First-principles data

At the r²SCAN+rVV10 level, the reaction SiPh(OMe)3 → SiPh(OMe)2* + OMe* (SiPh(OMe)3 = trimethoxy(phenyl)silane) on amorphous Al2O3 with 7.2 OH per nm² (2.22 nm² cell) (remark: a product has no bond to the surface, and might desorb; one patch of a glass that a learned potential made; the slab has a lower form) shows a Si–O bond length of the newly formed bond in the product of 1.64 Å and an O–Al bond length of the newly formed bond in the product of 1.74 Å.